First-principles data

r²SCAN gives a (10-10)-oriented TiV2 surface [#194] (4.3 Å thick) a surface energy of 2.2 J/m2.

HSE06 predicts that a (11-20)-oriented AuMg4Pd3 surface [#166] (4.5 Å thick) (remark: doubtful: it includes the strain energy of another functional's geometry) has a surface energy of 1.0 J/m2.

EAM (force field) predicts that a (110)-oriented AgPd5 surface [#123] (11.7 Å thick) has a surface energy of 1.5 J/m2.

PET-OMAD-S (machine-learned potential) gives the (010) surface of Ag2HgGeS3Te [Cm] (12.0 Å film) a surface energy of 0.3 J/m2.

SevenNet-0 (machine-learned potential) predicts that a (010)-oriented HfMg2N6Zr3 surface [#12] (14.3 Å thick) has a surface energy of 1.6 J/m2.

PBEsol gives a (001)-oriented Al2CoY surface [#63] (3.5 Å thick) a surface energy of 1.8 J/m2.

r²SCAN predicts that a (10-10)-oriented BiInSe2 surface [#166] (6.1 Å thick) has a surface energy of 0.3 J/m2.

r2SCAN+D4 gives a (11-20)-oriented BiK2Rb surface [#187] (9.3 Å thick) a surface energy of 0.3 J/m2.

PBEsol gives a (10-10)-oriented CdMgS3Zn surface [#186] (10.3 Å thick) a surface energy of 0.7 J/m2.

r²SCAN gives the (100) surface of W3CrB4 [Imm2] (4.6 Å film) a surface energy of 3.7 J/m2.

HISS predicts that the (100) surface of La4Pd2Ag5 [P2/m] (14.8 Å film) (remark: doubtful: it includes the strain energy of another functional's geometry) has a surface energy of 0.8 J/m2.

mBEEF gives a (100)-oriented AuV5 surface [#65] (6.5 Å thick) (remark: doubtful: it includes the strain energy of another functional's geometry) a surface energy of 2.5 J/m2.

r2SCAN+SOC gives a (110)-oriented Al4NbRu5 surface [#123] (8.6 Å thick) (remark: doubtful: it includes the strain energy of another functional's geometry) a surface energy of 2.4 J/m2.

PBEsol gives a (001)-oriented Al3GaGe2W3 surface [#5] (20.0 Å thick) a surface energy of 2.2 J/m2.

PBEsol predicts that a (001)-oriented F6Hg2TlW surface [#71] (9.7 Å thick) has a surface energy of 0.0 J/m2.

optPBE-vdW predicts that a (101)-oriented Y5Zn surface [#123] (10.2 Å thick) (remark: doubtful: it includes the strain energy of another functional's geometry) has a surface energy of 1.2 J/m2.

PBEsol gives a (100)-oriented O4RuTa surface [#109] (10.2 Å thick) (remark: doubtful) a surface energy of 1.3 J/m2.

HSE12s predicts that a (100)-oriented AlCu3Ni4 surface [#139] (5.4 Å thick) (remark: doubtful: it includes the strain energy of another functional's geometry) has a surface energy of 1.8 J/m2.

SevenNet-0 (machine-learned potential) predicts that a (11-20)-oriented La2O6U surface [#164] (5.9 Å thick) has a surface energy of 0.5 J/m2.

PET-OMat-S (machine-learned potential) predicts that a (10-10)-oriented Al3Hf3PdRh2 surface [#189] (18.5 Å thick) has a surface energy of 1.8 J/m2.

LDA predicts that a (100)-oriented Al5CoCu4 surface [#12] (20.0 Å thick) (remark: doubtful: it includes the strain energy of another functional's geometry) has a surface energy of 2.2 J/m2.

PBEsol predicts that a (110)-oriented Ga2Y3Zn surface [#123] (9.9 Å thick) has a surface energy of 1.2 J/m2.

PET-OMat-S (machine-learned potential) gives the (100) surface of La4RuIr [Cmmm] (4.7 Å film) a surface energy of 0.6 J/m2.

SevenNet-0 (machine-learned potential) gives a (100)-oriented NiRuScSi2 surface [#119] (5.8 Å thick) a surface energy of 1.7 J/m2.